Calculated properties

r2SCAN + Landauer transport run on junction of (110)-oriented bcc V with (111)-oriented fcc Ir, stack given from the bottom up, 15/14 in-plane cell matching, maximum strain 1.8%, parallel close-packed rows (remark: this method missed its lab check; an idealized interface; may not be converged; its magnetic state is unsure) finished: electron reflection coefficient R (mean), bottom V side incidence = 60.7 %, mean electron reflectivity seen from the upper Ir = 70.2 %